Computed values

compound & symmetry & case & method & result & measured \\
\hline
Ge2 S1 Se1 & P21/m & under biaxial strain of +3.6% in the (001) plane & rev-vdW-DF2 & lattice constant a 4.514 Å; lattice constant b 3.929 Å; lattice constant c 10.59 Å; density 4.531 g/cm³; mean distance to the nearest neighbour 2.496 Å; shortest distance from Ge to its first shell of neighbours 2.436 Å & - \\
Cd2PCl & R3m & on the lattice of Cd2AsCl & PBE+D3(BJ) & elastic constant C44 6.66 GPa; Poisson's ratio (Hill average) 0.327 & - \\
Li2 Nb1 O6 Ta1 & R3 & - & HSE06@PBE & computed band gap 6.0 eV & - \\
Ag2 Se1 & Pn-3m & pressure: 1 GPa & LDA & lattice constant a 5.485 Å; density 5.931 g/cm³; mean distance to the nearest neighbour 2.375 Å; shortest distance from Ag to its first shell of neighbours 2.375 Å; longest distance from Ag to its first shell of neighbours 2.375 Å; change in volume -1.829 % & Ag2 Se1 (P212121) at ambient pressure: density 8.187 g/cm³ \\